Computed values

crystal & case & functional & Ge-N Wiberg bond order (bond to the leaving group) & intrinsic atomic orbital charge on the central Ge [e] & intrinsic atomic orbital charge on the leaving N [e] \\
\hline
fifth transition state in the aqueous cleavage of the Ge-N bond of GeF3-NH2 (a cluster model of the oxidised surface of a nitride of Ge) by H2O2 (keeping its O-O bond) & 3 further explicit waters, etchant at 1 mol/L, associative path; at this point: Ge-N breaks and H transfer & ωB97M-V/SMD//B3LYP-D4 & 0.11 & 1.82 & -0.83 \\
first intermediate in the aqueous cleavage of the Ge-N bond of GeF3-NH2 (a cluster model of the oxidised surface of a nitride of Ge) by HF with H3O⁺ & 3 further explicit waters, etchant at 1 mol/L, its parts already together, associative path; at this point: adduct & ωB97M-V/SMD//B3LYP-D4 & 0.79 & 1.88 & -0.92 \\